Computed values

monoclinic Tl24Zn7SnCl40 in #8 (NM calculation) was studied in HSEsol, where its formation energy per atom equals -1.1 eV per atom.
Ga4AsSe3 in I4/mmm was studied in r²SCAN+rVV10, where its net magnetic moment μ equals 0.0 μB per atom.
A neutral vacant O site (VO) in monoclinic InWO4 in #13 (O-rich growth conditions) was studied in r2SCAN, where its defect formation energy equals 4.2 eV.
A (01-11)-oriented surface of trigonal Ta3Fe8Ga in #156 was studied in r2SCAN, where its surface formation energy equals 2.6 J/m^2.
Bi3InTa4O16 in P1 was studied in r2SCAN, where its self-trapped hole (STH) level above Ev equals 1.35 eV and its self-trapped hole (STH) binding energy equals 0.532 eV.
tetragonal Zr4PtGa in #124 was studied in r2SCAN, where its modulus of rigidity (G) equals 29 GPa and its Young's modulus E equals 81 GPa.
Within r²SCAN+rVV10, tetragonal Sc2MgHf in #123 is found to have a K0 of 64 GPa.
A neutral vacant Pt site (VPt) in tetragonal Ni9Pt2Sb in #123 was studied in r2SCAN, where its vacancy-induced change in total magnetic moment equals -0.66 μ_B.
orthorhombic In5As3S3 in #25 was studied in G0W0@r²SCAN (with r²SCAN's spin-orbit coupling added), where its computed minimum direct band gap (G0W0+SOC) equals 1.14 eV and its computed difference between the direct and fundamental band gaps (G0W0+SOC) equals 0.00 eV.
Within r2SCAN, a (11-21)-oriented surface of hexagonal Mg3Rh2Cd3 in #189 is found to have a surface formation energy of 1.1 J/m^2.
CaTeF6 in Fm-3m was studied in r²SCAN+rVV10, where its crystallographic density Dx equals 2.91 g/cc, its formation energy ΔEcp relative to the most competing phases equals 135 meV/atom and its E_coh per atom equals 4.15 eV per atom.
Within r2SCAN, a (101)-oriented surface of orthorhombic CaCu2Si in #62 (remark: on (101), O next to Ca, H to Ca and Si) is found to have a H2O dissociation barrier relative to the adsorbed molecule at the r2SCAN level of 0.42 eV and a r²SCAN transition state energy for dissociative chemisorption of H2O of -0.64 eV.
MnSi2 in P4/mmm was studied in OFR2, where its formation energy per atom equals -0.3 eV per atom.
A (20-21)-oriented surface of hexagonal GdPtSn in #189 was studied in r2SCAN, where its surface formation energy equals 1.2 J/m^2.
Within r2SCAN, a (1-11)-oriented surface of triclinic HfWO4 in #2 is found to have a surface formation energy of 1.4 J/m^2.
Within r2SCAN, monoclinic KC4O3N2H4I in #14 is found to have a formation energy per atom of -0.7 eV per atom.
tetragonal BaGaAlSe4 in #125 was studied in r²SCAN+rVV10, where its net magnetic moment μ equals 0.0 μB per atom.
orthorhombic MnIr2 in #65 (NM calculation) was studied in r2SCAN, where its formation energy per atom equals 0.1 eV per atom.
Within the study of adsorption in HSE06 (starting from r²SCAN's structures), a (100)-oriented surface of cubic MgPd2In3 in #227 is found to have a HSE06 adsorption energy of C of 4.236 eV, a CH3 adsorption energy (HSE06) of 0.77 eV and a HSE06 adsorption energy difference E_ads(C) − E_ads(CH3) of 3.46 eV.
Sb on Se's site in Ge4SeS3 in P-1 was studied in the study of a defect (r²SCAN+rVV10, against HSE06's band edges), where its E_f(defect) at EF = (EV + EC)/2 for the most favorable chemical potentials equals 0.96 eV.
L12 ScPt3 in Pm-3m was studied in r²SCAN+rVV10, where its modulus of rigidity (G) equals 103 GPa and its Young's modulus E equals 270 GPa.
orthorhombic Sb4Se3S3 in #26 was studied in r2SCAN, where its clamped-ion permittivity ε∞ computed with the r2SCAN functional equals 13.53.
monoclinic Ag3SnP7 in #11 was studied in HSE06, where its valence band complexity factor Nv*K* from HSE06 equals 2.4, its minimum effective mass of holes over all directions at the HSE06 level equals 0.34 m_0, its HSE06 hole effective mass along the heaviest direction equals 1.38 m_0, its minimum vertical separation between the two highest valence bands near the VBM (HSE06) equals 0.06 eV, its assured hole Fermi surface complexity factor (HSE06) equals 2.4 and its assured m*_DOS,h (HSE06) equals 1.15 m_0.
Within HSE06, orthorhombic trizirconium tetranitride is found to have a valence band complexity factor Nv*K* from HSE06 of 1.0, a minimum effective mass of holes over all directions at the HSE06 level of 0.55 m_0, a HSE06 hole effective mass along the heaviest direction of 1.88 m_0, a minimum vertical separation between the two highest valence bands near the VBM (HSE06) of 0.19 eV, an assured hole Fermi surface complexity factor (HSE06) of 1.0 and an assured m*_DOS,h (HSE06) of 0.82 m_0.